{"formula": "Sc₄Ge₇Cl", "sg": "#63", "xc": "r2SCAN+rVV10", "formation energy [eV/atom]": -0.81}
{"formula": "NaCoP", "sg": "#129", "xc": "r2SCAN", "formation energy [eV/atom]": -0.49}
{"formula": "Ba₅Mg₁₉Ge₁₂", "sg": "#189", "xc": "r2SCAN", "formation energy [eV/atom]": -0.48}
{"formula": "NaAg₂Mg₂Ga₃S₈", "sg": "#3", "xc": "r2SCAN", "formation energy [eV/atom]": -0.97}